Simulation summary

When a-Ta0.8La0.2O2.3 on a GaN substrate is calculated with dielectric-dependent PBE0 (remark: a learned potential made the glass), the calculated band gap of the dielectric is 5.689 eV.